## tantalum molybdenum rhenium sulfide TaMo2ReS8 (space group Pmm2, #25)
vdW-DF-C09 results
directionally averaged hole effective mass (harmonic mean): 0.745 m₀

## Mg2LaTe3F (space group P-6m2, #187)
PBE0@PBE results
theoretical minimum vertical band gap: 3.338 eV

## Janus SnSSe (space group P3m1, #156)
PET-MAD-S 1.6+D3(BJ) (machine-learned potential) results
average volume per atom: 24.4 A^3/atom

## CaFe4Sb12 (space group Im-3)
PBE results
formation energy: -0.16 eV atom⁻¹